We ran PBEsol on Au2Ca (P6/mmm, No. 191) (remark: doubtful) and found that its Fermi velocity averaged over the Fermi surface is 8.801 10⁵ m/s.
When AuBi (P63/mmc) is calculated with PBEsol (remark: doubtful), the Fermi velocity averaged over the Fermi surface is 9.772 10⁵ m/s.
When GaNi3 (I4/mmm, No. 139) (-1.5% strain applied along the [110] axis) is calculated with r²SCAN+rVV10+SOC, the Fermi velocity averaged over the Fermi surface is 1.841 10⁵ m/s.
We ran GW (G0W0 from PBE) on Ga3Mg (Pm-3m, No. 221) (remark: doubtful) and found that its Fermi velocity averaged over the Fermi surface is 12.88 10⁵ m/s.
We ran LDA (VWN)+SOC on LuPo (lutetium polonide) (P6_3/mmc, No. 194) (remark: doubtful) and found that its Fermi velocity averaged over the Fermi surface is 3.927 10⁵ m/s.